Simulation summary

Within DFT-LDA, a two-dimensional (2D) nanosheet of zirconium telluride (ZrTe2) in P-3m1, trigonal (3-layer) is found to have a density of states within about 0.2 eV of the Fermi energy of 0.325 states/eV per atom.

As substituting for Ge (site 6 of 7) in Ge7Sn in P3m1 (1 in 28) was studied in DFT-LDA, where its a-axis lattice constant equals 4.071 Å, its lattice parameter c equals 13.26 Å, its average distance from the dopant site to its 4 nearest neighbors equals 2.524 Å and its change in cell volume per atom equals 0.620 %.

The (100) surface plane of tungsten molybdenum silicide (WMoSi4) in C2/m, monoclinic (3.9 Å slab) was studied in DFT-LDA, where its γ_surf equals 2.71 J m⁻².

Within GGA-PBE, the Ru-Ni compound RuNi3 in Pmmn, orthorhombic is found to have a density of states within about 0.2 eV of the Fermi energy of 1.779 states/eV per atom.

Scandium incorporated on the titanium sublattice (Sc_Ti) in titanium tantalum silicide (TiTaSi4) in C2, monoclinic (1-in-5 replacement) was studied in GGA-PBEsol, where its ΔE_sub equals -0.04 eV.

the (11-20) Nb2CP MAX phase surface (4.9 Å slab) was studied in r²SCAN, where its computed bandgap energy equals 0.00 eV.

Within GGA-PBE, sodium lithium fluoride (NaLi3F4) in Pm-3m, cubic is found to have a static dielectric constant of 52.9.

Within MACE-MPA-0 (machine-learned potential), the (100) surface plane of lithium gallium aluminum oxide (Li3Ga2AlO6) in C2/m, monoclinic (8.6 Å slab) is found to have a γ_surf of 1.46 J m⁻².

A neutral hydrogen interstitial defect (H_i) in hcp Re in P63/mmc, hexagonal (48-atom supercell, referenced to the pure elements) was studied in rev-vdW-DF2 (remark: doubtful: it includes the strain energy of another functional's geometry), where its E_form equals 0.17 eV.

Within GGA-PBE, a neutral aluminum-site vacancy (V_Al) (site 3 of 3) in aluminum oxide (Al2O3) in R-3, rhombohedral (40-atom simulation cell) is found to have a total magnetic moment per cell of 2.999 μB and a largest on-site spin moment of 0.429 μB.

niobium tantalum titanium oxide (NbTaTi2O8) in C2/m, monoclinic was studied in MACE-MPA-0 (machine-learned potential), where its Debye temperature ΘD from the average sound velocity equals 535.1 K.

Within HSE, a two-dimensional (2D) nanosheet of hafnium tin sulfide (HfSnS4) in C2/m, monoclinic (1-layer slab) is found to have a computed direct gap Eg,dir of 1.886 eV.

Within GGA-PBEsol, MnFeCo2Ni4 in Pmm2 is found to have a density of states within about 0.4 eV of the Fermi energy of 1.023 states/eV per atom, a spin polarization near the Fermi level of -10.63 % and a largest on-site spin moment of 2.908 μB.

Within GGA-PBE, the (0001) surface plane of lithium gold phosphide (Li2AuP) in P63/mmc, hexagonal (3.9 Å slab) is found to have a vacuum work function of 1.50 eV.

Carbon incorporated on the nitrogen sublattice (C_N) (site 2 of 2) in beta-Si3N4 (6.25% C doping) was studied in DFT-LDA, where its computed maximum gap around the Fermi energy equals 2.970 eV and its computed energy of the lowest unoccupied state relative to the highest occupied state equals 0.256 eV. As measured, undoped Si3N4 (amorphous) has a band gap of 5.0 eV (approximate value).

CdI2-type MgBr2 in P-3m1 (under -0.5% of biaxial strain in the (0001) plane) was studied in HSE06+D3(BJ), where its computed maximum gap around the Fermi energy equals 5.720 eV and its computed energy of the lowest unoccupied state relative to the highest occupied state equals 5.720 eV. Experimentally, unstrained MgBr2 (P-3m1) has a band gap of 8.2 eV.